Simulation summary

DFT (PBEsol) run on AgCuSn (I4/mmm), (001) surface, 13.3 Å film finished: surface energy σ = 0.89 J/m2
PET-OMat-S (machine-learned potential) run on ZrNbN2 (#187), (11-20) surface, 9.2 Å thin film finished: surface energy σ = 2.11 J/m2
DFT (PBEsol) run on WSiC2 (#156), (11-20) surface, 6.2 Å thin film finished: surface energy σ = 2.32 J/m2
DFT (PBE) run on Ca2InN (#63), (001) surface, 12.5 Å thin film finished: surface energy σ = 0.57 J/m2
DFT (PBE) run on LiFe2ZnAs2 (#51), (110) surface, 5.8 Å thin film (remark: doubtful: it includes the strain energy of another functional's geometry) finished: surface energy σ = 1.19 J/m2
DFT (PBE) run on InGa2As3 (Imm2), (010) surface, 6.2 Å film finished: surface energy σ = 0.56 J/m2
DFT (PBE) run on wolfram, (111) surface, 10.1 Å thin film finished: surface energy σ = 3.55 J/m2; vs expt.: W (Im-3m): mean surface energy 2.9 J/m² (crystal-vapor)
DFT (PBE) run on TaNbC2 (C2/m), (100) surface, 15.7 Å film (remark: doubtful: it includes the strain energy of another functional's geometry) finished: surface energy σ = 3.25 J/m2
DFT-LDA run on CdHgSSe (#160), (11-20) surface, 6.5 Å thin film (remark: doubtful: it includes the strain energy of another functional's geometry) finished: surface energy σ = 0.46 J/m2
DFT (PBEsol) run on W6C5 (#12), (110) surface, 8.7 Å thin film finished: surface energy σ = 2.42 J/m2
DFT-LDA run on CdMgS2 (#156), (11-20) surface, 8.2 Å thin film (remark: doubtful: it includes the strain energy of another functional's geometry) finished: surface energy σ = 0.64 J/m2
DFT (PBEsol) run on MgAgAs-type LuNiSb, (110) surface, 6.6 Å thin film finished: surface energy σ = 1.53 J/m2
rigid-ion Morse (force field) run on titanium orthosilicate (#44), (110) surface, 14.6 Å thin film finished: surface energy σ = 1.32 J/m2
PET-OMat-S+D3(BJ) (machine-learned potential) run on InGaAlSb3 (#44), (010) surface, 8.9 Å thin film finished: surface energy σ = 0.63 J/m2
DFT (PBEsol) run on HfTiN (Cmmm), (100) surface, 13.9 Å film finished: surface energy σ = 2.31 J/m2
DFT (r2SCAN) run on molybdenum mononitride (#194), (11-20) surface, 5.7 Å thin film finished: surface energy σ = 2.46 J/m2